The (0001) surface plane of SnP2Se3S3 [R3] was studied in r2SCAN+rVV10, where its surface energy γ equals 0.14 J/m^2.
The (001) surface plane of Hf3AlO [Cmcm] was studied in r2SCAN, where its surface energy γ equals 1.98 J/m^2.
Within r2SCAN, the (101) surface plane of Ti5Si4 [P4_12_12] is found to have a surface energy γ of 2.09 J/m^2.
The (001) surface plane of KTbTe4 [P4/nbm] was studied in PBEsol, where its surface energy γ equals 0.27 J/m^2.